DFT results

* In15RhGe16Te48 [No. 149]: r2SCAN+rVV10 shear modulus 15 GPa, E 39 GPa